Computed values

At the SOGGA11 level, TiIrAuCu in Pmmm (on the lattice of TiIrRhCu) shows a calculated band gap of 0.0 eV.